bare monoclinic HfO2(001), surface Hf atom (bonded to 6 O; 0.9 Å below the adsorbate-free surface's top heavy atom) beside intact adsorbed SiF4, coverage 0.95 per nm²
functional: PBEsol ΔSCF on r²SCAN+rVV10 geometries
remark: its lab check passed, but had no case like this; the surface is metastable, as it has a lower form; at best metastable, as a reacted form is lower; a bond of the surface opens; less sure for a transition metal in a compound
hafnium 4f7/2 core-electron binding energy shift (ΔCEBE) from the same level in the substrate: 0.14 eV